DFT results

Mn in fcc Ir (at the Σ3 (112)[1-10] STGB), on Ir sites, solute coverage 2.76 atoms/nm² / GGA-PBEsol / magnetic moment of the Mn impurity: 2.62 Bohr magnetons
Mn at the symmetric Σ9 (221)[1-10] tilt GB in Rh (fcc), on Rh sites, solute coverage 1.15 atoms/nm² / GGA-PBEsol / magnetic moment of the Mn impurity: 3.01 Bohr magnetons